Simulation summary

[r²SCAN] EuCuSF (No. 129): compression modulus = 77 GPa
[r²SCAN] LaRe2Ni9 (No. 166), spin-paired calculation: compression modulus = 202 GPa
[GGA-PBE] VBeC (No. 129): compression modulus = 253 GPa
[r²SCAN] KLi6TaO6 (R-3m): compression modulus = 103 GPa
[r²SCAN] Sr2TeCl2 (No. 164): compression modulus = 36 GPa
[r²SCAN] Ti2Cu2In (No. 139), spin-paired calculation: compression modulus = 126 GPa
[r²SCAN] Zr4CrSi3 (I4/mcm): compression modulus = 126 GPa
[GGA-PBE] fluorite-type AuGa2: compression modulus = 68 GPa
[GGA-PBE] Ti2VB3H3 (No. 164): compression modulus = 204 GPa
[r2SCAN+rVV10] NaAu2AsP2 (No. 15): compression modulus = 62 GPa
[r2SCAN+rVV10] V6SeS11 (Pm): compression modulus = 42 GPa
[r²SCAN] Mn3AlC (Pm-3m): compression modulus = 118 GPa
[r²SCAN] CsCo2In9 (P6/mmm): compression modulus = 56 GPa
[r2SCAN+rVV10] mixed-valence perovskite CsAuCl3: compression modulus = 20 GPa
[r²SCAN] berlinite (aluminium orthophosphate): compression modulus = 33 GPa; vs measured: bulk modulus 29.3 GPa (berlinite, 298 K, adiabatic, constant electric field)
[r²SCAN] BeB2Se4 (No. 121): compression modulus = 82 GPa
[r²SCAN] Ta4GaC3 (No. 194), spin-paired calculation: compression modulus = 254 GPa
[r2SCAN+rVV10] Li5In2Te (P3m1): compression modulus = 30 GPa
[r²SCAN] Zr2TcCo (Fm-3m): compression modulus = 157 GPa
[r²SCAN] Mg2RuB2 (P4/mbm): compression modulus = 141 GPa
[GGA-PBE] VNi8 (No. 139): compression modulus = 206 GPa
[GGA-PBE] TmAu4 (I4/m): compression modulus = 120 GPa
[r²SCAN] TiAsTe (No. 71): compression modulus = 87 GPa
[r2SCAN+rVV10] CsLuSnS4 (No. 11): compression modulus = 34 GPa